Computed values

According to r²SCAN+D3(BJ), CI$_{4}$ (C2/c) has an I-site bond distance averaged over the first neighbor shell of 2.179 Å.